{"compound": "AuBa₂", "space_group": "Pnma, no. 62", "method": "r²SCAN", "integrated solar absorptance A_sol of an optically flat surface [%]": 44, "localised surface plasmon Q factor (−ε1/ε2) for 633 nm light": 0.72, "R at 633 nm [%]": 58, "luminous transmittance in daylight (10 nm film) [%]": 50}
{"compound": "In₂NiMg", "space_group": "Cmcm, no. 63", "method": "r²SCAN", "integrated solar absorptance A_sol of an optically flat surface [%]": 35, "localised surface plasmon Q factor (−ε1/ε2) for 633 nm light": 0.00, "R at 633 nm [%]": 54, "luminous transmittance in daylight (10 nm film) [%]": 16, "reflectance difference between polarizations at 633 nm [points]": 12, "average interband ε2 from 800 to 2500 nm": 32.3}
{"compound": "AuGe₂SbTe₄", "space_group": "Cmmm, no. 65", "method": "r²SCAN+rVV10", "integrated solar absorptance A_sol of an optically flat surface [%]": 22, "localised surface plasmon Q factor (−ε1/ε2) for 633 nm light": 0.85, "R at 633 nm [%]": 79, "luminous transmittance in daylight (10 nm film) [%]": 10, "reflectance difference between polarizations at 633 nm [points]": 2, "average interband ε2 from 800 to 2500 nm": 95.8}
{"compound": "Sn₄IrLi", "space_group": "I4/mcm, no. 140", "method": "r²SCAN", "integrated solar absorptance A_sol of an optically flat surface [%]": 41, "localised surface plasmon Q factor (−ε1/ε2) for 633 nm light": 0.00, "R at 633 nm [%]": 60, "luminous transmittance in daylight (10 nm film) [%]": 16, "reflectance difference between polarizations at 633 nm [points]": 13, "average interband ε2 from 800 to 2500 nm": 28.0}
{"compound": "BaCu", "space_group": "P63/mmc", "method": "r²SCAN+rVV10", "integrated solar absorptance A_sol of an optically flat surface [%]": 41, "localised surface plasmon Q factor (−ε1/ε2) for 633 nm light": 1.08, "R at 633 nm [%]": 68, "luminous transmittance in daylight (10 nm film) [%]": 50, "reflectance difference between polarizations at 633 nm [points]": 12, "Ep,mid/Ep,max of the three principal plasma energies": 1}
{"compound": "GaV₃C₂", "space_group": "P6₃/mmc, no. 194", "method": "r²SCAN", "integrated solar absorptance A_sol of an optically flat surface [%]": 46, "localised surface plasmon Q factor (−ε1/ε2) for 633 nm light": 0.00, "R at 633 nm [%]": 49, "luminous transmittance in daylight (10 nm film) [%]": 25, "reflectance difference between polarizations at 633 nm [points]": 4, "Ep,mid/Ep,max of the three principal plasma energies": 1}
{"compound": "Zn₄Ag₅Mg", "space_group": "P2₁, no. 4", "method": "r²SCAN", "integrated solar absorptance A_sol of an optically flat surface [%]": 25, "localised surface plasmon Q factor (−ε1/ε2) for 633 nm light": 0.71, "R at 633 nm [%]": 74, "luminous transmittance in daylight (10 nm film) [%]": 15, "reflectance difference between polarizations at 633 nm [points]": 2, "Ep,mid/Ep,max of the three principal plasma energies": 1}
{"compound": "AlMgCa", "space_group": "Imma, no. 74", "method": "r²SCAN", "integrated solar absorptance A_sol of an optically flat surface [%]": 30, "localised surface plasmon Q factor (−ε1/ε2) for 633 nm light": 0.81, "R at 633 nm [%]": 70, "luminous transmittance in daylight (10 nm film) [%]": 33, "reflectance difference between polarizations at 633 nm [points]": 11, "Ep,mid/Ep,max of the three principal plasma energies": 0.77}
{"compound": "MgGa", "space_group": "Pmma", "method": "r²SCAN", "integrated solar absorptance A_sol of an optically flat surface [%]": 17, "localised surface plasmon Q factor (−ε1/ε2) for 250 nm light": 3.27, "R at 250 nm [%]": 83, "luminous transmittance in daylight (10 nm film) [%]": 19, "reflectance difference between polarizations at 250 nm [points]": 6}
{"compound": "Pd₂LuSi₂", "space_group": "I4/mmm, no. 139", "method": "r²SCAN", "integrated solar absorptance A_sol of an optically flat surface [%]": 39, "localised surface plasmon Q factor (−ε1/ε2) for 633 nm light": 0.45, "R at 633 nm [%]": 59, "luminous transmittance in daylight (10 nm film) [%]": 40, "reflectance difference between polarizations at 633 nm [points]": 19, "average interband ε2 from 800 to 2500 nm": 27.2}
{"compound": "Pd₂NbLi", "space_group": "Fm3̄m, no. 225", "method": "r²SCAN", "integrated solar absorptance A_sol of an optically flat surface [%]": 42, "localised surface plasmon Q factor (−ε1/ε2) for 633 nm light": 0.00, "R at 633 nm [%]": 52, "luminous transmittance in daylight (10 nm film) [%]": 24, "reflectance difference between polarizations at 633 nm [points]": 0, "Ep,mid/Ep,max of the three principal plasma energies": 1}
{"compound": "Ir₂CsAs₂", "space_group": "I4/mmm, no. 139", "method": "r²SCAN+rVV10", "integrated solar absorptance A_sol of an optically flat surface [%]": 64, "Ep,mid/Ep,max of the three principal plasma energies": 1, "spectrally averaged (400–700 nm) volume-normalised absorption of a small nanosphere in water [μm² per μm³]": 12.0}
{"compound": "YPd", "space_group": "Pm-3m", "method": "r²SCAN", "integrated solar absorptance A_sol of an optically flat surface [%]": 39, "localised surface plasmon Q factor (−ε1/ε2) for 633 nm light": 0.73, "R at 633 nm [%]": 61, "luminous transmittance in daylight (10 nm film) [%]": 49, "reflectance difference between polarizations at 633 nm [points]": 0, "Ep,mid/Ep,max of the three principal plasma energies": 1}
{"compound": "ThAsSe", "space_group": "P4/nmm", "method": "r²SCAN", "integrated solar absorptance A_sol of an optically flat surface [%]": 53, "localised surface plasmon Q factor (−ε1/ε2) for 633 nm light": 0.00, "R at 633 nm [%]": 27}
{"compound": "AlMg₃Ca₂", "space_group": "P6₃/mmc, no. 194", "method": "r²SCAN", "integrated solar absorptance A_sol of an optically flat surface [%]": 27, "localised surface plasmon Q factor (−ε1/ε2) for 300 nm light": 0.88, "R at 300 nm [%]": 53, "luminous transmittance in daylight (10 nm film) [%]": 29}
{"compound": "LiBaIn4", "space_group": "Pmma", "method": "r²SCAN", "integrated solar absorptance A_sol of an optically flat surface [%]": 28, "localised surface plasmon Q factor (−ε1/ε2) for 250 nm light": 1.30, "R at 250 nm [%]": 61, "luminous transmittance in daylight (10 nm film) [%]": 16, "reflectance difference between polarizations at 250 nm [points]": 6}